DFT results

compound & symmetry & theory & remark & DOS within ~0.4 eV of E_F [states/eV per atom] \\
\hline
Hf₂Ni₂Si₆TaW & Cm, monoclinic & DFT-PBEsol & doubtful: the average over energy may be far from the value at the Fermi level itself, and can even change the other way & 0.473 \\